First-principles data

an O vacancy near the interface of monoclinic ZrO2(001) on amorphous SiO2, 6.2 Å into the amorphous SiO2 from interface 2, at a site bonded to 2 Si by HSE06 hybrid DFT (remark: one site in one model; a metastable level; includes a wider rearrangement of the stack; this method missed its lab check) → +1/0 transition energy with respect to the valence-band top of monoclinic ZrO<sub>2</sub> 2.26 eV, depth of the (+1/0) transition level below the m-ZrO<sub>2</sub> conduction-band edge 2.95 eV, E<sub>t</sub> − E<sub>v</sub> (+1/0), a-SiO<sub>2</sub> 2.87 eV, E<sub>CBM</sub>(a-SiO<sub>2</sub>) − ε(+1/0) 4.61 eV